Computed values

Pd2PtSe4 in Imma, #74 by DFT (r2SCAN) -> lightness in the CIE L*a*b* color space 79, a* coordinate in CIELAB color space -2, b* 10, CIELAB chroma C* 10
TbPt4In in F-43m by DFT (r2SCAN) -> lightness in the CIE L*a*b* color space 81, a* coordinate in CIELAB color space -6, b* 3, CIELAB chroma C* 6
Y2Pt5Ga in I4mm by DFT (r2SCAN) -> lightness in the CIE L*a*b* color space 82, a* coordinate in CIELAB color space -2, b* 2, CIELAB chroma C* 3
La2Mg3Cu2 in C2/m, #12 by DFT (r2SCAN) -> lightness in the CIE L*a*b* color space 84, a* coordinate in CIELAB color space -3, b* 4, CIELAB chroma C* 5
Sr2AgGa4Al3 in P-4m2, #115 by DFT (r2SCAN) -> lightness in the CIE L*a*b* color space 79, a* coordinate in CIELAB color space -3, b* -4, CIELAB chroma C* 5
Sc8RhGa3 in P6_3mc, #186 by DFT (r2SCAN) -> lightness in the CIE L*a*b* color space 77, a* coordinate in CIELAB color space -1, b* 6, CIELAB chroma C* 6
TaSn in P213 by DFT (r2SCAN) -> lightness in the CIE L*a*b* color space 74, a* coordinate in CIELAB color space 1, b* 3, CIELAB chroma C* 4
YPt5 in P6/mmm, #191 by DFT (r2SCAN) -> lightness in the CIE L*a*b* color space 84, a* coordinate in CIELAB color space -2, b* 5, CIELAB chroma C* 5
Ru2I5Br in Amm2, #38 by r²SCAN+rVV10 -> lightness in the CIE L*a*b* color space 64, a* coordinate in CIELAB color space -4, b* 5, CIELAB chroma C* 6
MgZnAl2 in I4/mmm, #139 by DFT (r2SCAN) -> lightness in the CIE L*a*b* color space 94, a* coordinate in CIELAB color space -1, b* -2, CIELAB chroma C* 2
Y2ScCBi in P4/mmm, #123 by DFT (r2SCAN) -> lightness in the CIE L*a*b* color space 64, a* coordinate in CIELAB color space 5, b* 0.00, CIELAB chroma C* 5
L10 Ni2FeGa in I4/mmm, #139 by DFT (r2SCAN) -> lightness in the CIE L*a*b* color space 80, a* coordinate in CIELAB color space -2, b* -1, CIELAB chroma C* 3